According to ωB97X-D3(BJ), the prereaction complex for gas-phase formation of ScCl2I and HCl from ScCl3 and HI by protonolysis (singlet state) has a Sc–Cl distance (bond broken in the reaction) of 2.28 angstrom, a Sc-Cl Mayer bond order (bond broken by the reaction) of 1.06, a H–I distance (bond broken in the reaction) of 1.61 angstrom, a H-I Mayer bond order (bond broken by the reaction) of 0.96, a d(Sc–I) for the bond formed by the reaction of 2.90 angstrom and a Mayer bond index of the Sc-I bond that the reaction creates of 0.43.